According to rVV10, C14H18Br2N2Pd [P-1] (P = 6 GPa) has a m_e* of 2.87 m_e.
At the GGA-PBEsol level, CsAu2Br3 [Cmcm] shows a m_e* of 0.37 m_e.
At the r2SCAN meta-GGA level, WSnO4 [Pnna] (+3.6% shear strain between [010] and [001]) shows a m_e* of 2.64 m_e.
According to r2SCAN meta-GGA, hexagonal SrNiO3 [P63/mmc] (+3% uniaxial strain along [1-100], other dimensions held) (remark: doubtful) has a m_e* of 1.49 m_e.